DFT results

Compound	Case	Method	Remark	Result
Hg-doped GaSb (F-43m, 5.5×10²⁰ cm⁻³, 3.12% of Ga sites substituted)	regular array of uncharged dopant atoms, r2SCAN+rVV10-optimized cell of the undoped host, spin-orbit effects omitted	r2SCAN	the same calculation in HSE06 missed its lab check	theoretical ΔEg on doping (host-like band edges) -0.065 eV
(101) surface of α-cristobalite SiO₂ with 4.9 Q³ silanols/nm²	band of the Hf-O stretch of OH bonded to Hf (the higher in wavenumber of 2 such; one mode per cell) at the reacting site after the step O-HfCl2(OH)* + H2O → O-HfCl(OH)2* + HCl (earlier: HfCl4 binds at O-H and loses Cl as HCl, then H2O replaces the grafted group's Cl with OH, releasing HCl), 1.6 nm² per periodic cell	PBEsol	such values missed their lab check in r2SCAN+rVV10; the product may have lower forms; less sure, as it couples to atoms that were held	vibrational frequency in the harmonic approximation 710 1/cm